{"formula": "BaIr₂Sn₂(010) surface", "sg": "Fddd", "case": "d_slab = 11.5 Å", "xc": "r²SCAN+D3(BJ)", "work function [eV]": 3.72}
{"formula": "IrIn₂O₆(001) surface", "sg": "Pnnm", "case": "d_slab = 17.4 Å", "xc": "r²SCAN+D3(BJ)", "work function [eV]": 4.96}